[harmonic transition-state theory on rev-vdW-DF2] TaI5 + AlI2 → TaI4 + AlI3 reaction with all species adsorbed on Al-terminated Al3Ta(110) (remark: this method missed its lab check on barriers): log10 of the forward rate constant in s⁻¹ (200 °C, per site at unit coverages) = 13.0, log10 of the forward rate constant in s⁻¹ (300 °C, per site at unit coverages) = 13.1, log10 of the forward rate constant in s⁻¹ (400 °C, per site at unit coverages) = 13.1, log10 of the backward rate constant in s⁻¹ (300 °C, per site at unit coverages) = -1.3